{"formula": "the reaction cyclo[C(CH2CH3)CH2CH2CHCHCH]* → cyclo[C(CH2CH3)CH2CHCHCHCH]* + H* on Mo(111)", "xc": "harmonic transition-state theory on optB88-vdW//rev-vdW-DF2", "remark": "the same calculation in rev-vdW-DF2 missed its lab check on barriers", "log10 of the forward rate constant in s⁻¹ at 200 °C": 10.4, "log10 of the forward rate constant in s⁻¹ at 300 °C": 10.8, "log10 of the forward rate constant in s⁻¹ at 400 °C": 11.2, "common logarithm of the rate constant of the back reaction in s⁻¹ per site, at 300 °C and unit coverages": 7.5, "log10 of the reactive sticking coefficient at 300 °C": 0.0}
{"formula": "reaction of adsorbed H2O with adsorbed O to form 2 adsorbed OH on the Al/Co-terminated (110) surface of CoAl", "xc": "harmonic transition-state theory on rev-vdW-DF2", "remark": "this method missed its lab check on barriers; a lower minimum lies just before the saddle", "log10 of the forward rate constant in site⁻¹ s⁻¹ at 200 °C and unit coverages": 13.0, "log10 of the forward rate constant in site⁻¹ s⁻¹ at 300 °C and unit coverages": 13.1, "log10 of the forward rate constant in site⁻¹ s⁻¹ at 400 °C and unit coverages": 13.0}